{"compound": "orthorhombic CuIrTa", "space_group": "Imm2, orthorhombic", "method": "r2SCAN", "worst-axis ρ0λ [×10⁻¹⁶ Ω m²]": 34.7}
{"compound": "orthorhombic Ga5Ru6Ge", "space_group": "Cmmm, orthorhombic", "method": "r2SCAN", "hyperbolic bandwidth [eV]": 0.00, "mean ε2 over 800–2500 nm (interband only, no Drude term)": 7.6}